DFT results

crystal & functional & remark & reaction energy (each species adsorbed separately) [eV] \\
\hline
decomposition of adsorbed AlBr to Al and Br adatoms over aluminum-terminated Al$_{3}$Ti(110) & RPBE//rev-vdW-DF2 & this method puts whole depositions too far uphill & 0.27 \\